ScBr2I (space group No. 12), freestanding sheet, 2 layers by HSE06+D3 => mean nearest-neighbor separation 2.709 Å, thickness between the outermost atoms 10.12 Å, avg. interlayer spacing 6.721 Å
Cu2SnS2Se (space group Cmc21), (110) surface, 17.3 Å film by r²SCAN => mean nearest-neighbor separation 2.317 Å, slab thickness d between the centres of the outermost atoms 15.68 Å, smallest interatomic separation 2.188 Å
Sc4PS4(110) slab (space group No. 87), 17.3 Å film by r²SCAN => mean nearest-neighbor separation 2.517 Å, slab thickness d between the centres of the outermost atoms 17.12 Å, smallest interatomic separation 2.412 Å
Co3PtPd2, (100) film, about 11 Å thick (on the ordered crystal's own axes), with Ir for the outermost Pd by GGA-PBEsol => mean nearest-neighbor separation 2.480 Å, thickness between the outermost atoms 9.102 Å, distance from a substituent to the closest unsubstituted atom of the slab 2.417 Å
KSrBi, (10-10)-oriented film, about 10 Å thick, with As for the outermost Bi by GGA-PBEsol => mean nearest-neighbor separation 3.129 Å, thickness between the outermost atoms 8.227 Å, distance from a substituent to the closest unsubstituted atom of the slab 3.014 Å
MnRuIrGe(110) slab (space group No. 216), 4.2 Å film by r²SCAN (remark: doubtful) => mean nearest-neighbor separation 2.583 Å, slab thickness d between the centres of the outermost atoms 2.650 Å, smallest interatomic separation 2.566 Å
Hf2VCN2(11-20) slab (space group No. 156), 4.7 Å film by r²SCAN => mean nearest-neighbor separation 2.045 Å, slab thickness d between the centres of the outermost atoms 3.109 Å, smallest interatomic separation 1.908 Å
Zn6Se5Te (space group P31m), (10-10) surface, 6.0 Å film by HSE06 => mean nearest-neighbor separation 2.420 Å, slab thickness d between the centres of the outermost atoms 4.350 Å, smallest interatomic separation 2.373 Å
In2S (space group P31m), (10-10) surface, 11.4 Å film by r²SCAN => mean nearest-neighbor separation 2.639 Å, slab thickness d between the centres of the outermost atoms 9.841 Å, smallest interatomic separation 2.547 Å
MnFe2Pt (space group I4/mmm), (100) surface, 3.6 Å film by GGA-PBEsol (remark: not the ground state) => mean nearest-neighbor separation 2.456 Å, slab thickness d between the centres of the outermost atoms 2.362 Å, smallest interatomic separation 2.375 Å
Ir7Rh3(010) slab (space group No. 12), 7.6 Å film by r²SCAN => mean nearest-neighbor separation 2.625 Å, slab thickness d between the centres of the outermost atoms 5.697 Å, smallest interatomic separation 2.614 Å
Na2ZrCl6 (space group No. 148), freestanding sheet, 4 layers by r2SCAN+D3(BJ) => mean nearest-neighbor separation 2.545 Å, thickness between the outermost atoms 19.97 Å, avg. interlayer spacing 5.709 Å